DFT results

NaAgCl2 (space group #123) by PW91 (remark: doubtful: it includes the strain energy of another functional's geometry) => ΔH_mix relative to AgCl (Fm-3m) and NaCl (Fm-3m) -5.931 meV per atom